{"compound": "tetragonal BeCN2", "space_group": "I-4m2", "method": "r2SCAN+rVV10", "formation energy from the elements [eV atom⁻¹]": -0.57}
{"compound": "cubic TaTe4Tl3", "space_group": "I-43m", "method": "r²SCAN", "formation energy from the elements [eV atom⁻¹]": -0.40}
{"compound": "orthorhombic BiLiMgO4", "space_group": "Imma", "method": "r²SCAN", "formation energy from the elements [eV atom⁻¹]": -1.76}
{"compound": "orthorhombic CaPd2Si", "space_group": "Pnma", "method": "r²SCAN", "formation energy from the elements [eV atom⁻¹]": -0.85}
{"compound": "ScPtZn2", "space_group": "Pmmn", "method": "r²SCAN", "formation energy from the elements [eV atom⁻¹]": -0.76}
{"compound": "orthorhombic N2Zr3", "space_group": "Immm", "method": "r²SCAN", "formation energy from the elements [eV atom⁻¹]": -1.60}
{"compound": "anatase O2Ti", "space_group": "I41/amd", "method": "r2SCANh", "formation energy from the elements [eV atom⁻¹]": -3.37, "experiment": "formation enthalpy -224.6 kcal/mol (anatase, 298 K)"}
{"compound": "hexagonal NiRh3", "space_group": "P63/mmc", "method": "OFR2", "formation energy from the elements [eV atom⁻¹]": 0.06}
{"compound": "wurtzite-stannite Cu2GeS4Zn", "space_group": "Pmn21", "method": "HSE06+D3", "formation energy from the elements [eV atom⁻¹]": -0.57}
{"compound": "PdSe", "space_group": "P42/m", "method": "r²SCAN", "formation energy from the elements [eV atom⁻¹]": -0.39}
{"compound": "monoclinic O8Pb2Ti3", "space_group": "C2/m", "method": "HSE", "formation energy from the elements [eV atom⁻¹]": -2.56}
{"compound": "monoclinic CdCl3H", "space_group": "P21/m", "method": "r2SCAN+rVV10", "formation energy from the elements [eV atom⁻¹]": -1.09}
{"compound": "orthorhombic PbTl5", "space_group": "Cmmm", "method": "r²SCAN", "formation energy from the elements [eV atom⁻¹]": 0.00}
{"compound": "Zr2As3Se", "space_group": "P4mm", "method": "r²SCAN", "formation energy from the elements [eV atom⁻¹]": -1.08}
{"compound": "monoclinic Ag6Al3Mg", "space_group": "P21/m", "method": "r²SCAN", "formation energy from the elements [eV atom⁻¹]": -0.07}
{"compound": "tetragonal Sc3Si2", "space_group": "P4/mbm", "method": "r2SCAN+rVV10", "formation energy from the elements [eV atom⁻¹]": -0.79}
{"compound": "orthorhombic CaCuIr", "space_group": "Imma", "method": "r²SCAN", "formation energy from the elements [eV atom⁻¹]": -0.37}
{"compound": "β-tungsten oxide (O29W10)", "method": "r2SCAN+U+rVV10", "formation energy from the elements [eV atom⁻¹]": -2.17, "experiment": "formation enthalpy -16200 kJ/mol for W20O58 (monoclinic)"}
{"compound": "cubic CoLiSiTi", "space_group": "F-43m", "method": "r2SCAN+rVV10", "formation energy from the elements [eV atom⁻¹]": -0.59}
{"compound": "tetragonal MgPdZn2", "space_group": "I4/mmm", "method": "r2SCAN+rVV10", "formation energy from the elements [eV atom⁻¹]": -0.43}
{"compound": "monoclinic Ca8LiMn15Sb16", "space_group": "Cm", "method": "r2SCAN+rVV10", "formation energy from the elements [eV atom⁻¹]": -0.64}
{"compound": "tetragonal Be2InZr2", "space_group": "P4/mbm", "method": "r²SCAN", "formation energy from the elements [eV atom⁻¹]": -0.35}
{"compound": "TlMo3Te3", "space_group": "P63/m", "method": "GGA-PBEsol", "formation energy from the elements [eV atom⁻¹]": -0.27}
{"compound": "cubic Ga16Ir7Zr6", "space_group": "Fm-3m", "method": "r²SCAN", "formation energy from the elements [eV atom⁻¹]": -0.67}